{"formula": "ordered Sc2Te2.5S0.5", "sg": "P-1", "xc": "HSE06", "formation energy referenced to the C2/c phases of Sc2S3 and Sc2Te3 [meV atom⁻¹]": 33.7}